Calculated properties

We ran r²SCAN+rVV10 on PdBa₂H₄ in Pnma and found that its density is 5.51 g/cm³, its energy above competing phases is -16 meV/atom and its cohesive energy is 3.25 eV/atom.